Computed values

According to LAK, rutile SnO2 in P42/mnm has a lattice parameter a of 4.798 Å and a lattice constant c of 3.229 Å. As measured, it has a = 4.735 Å (rutile).
At the rVV10 level, CaV2O6 in C2/m shows a ΔEf of -2.78 eV per atom. In experiments on it, the formation enthalpy is -2330 kJ/mol (298 K).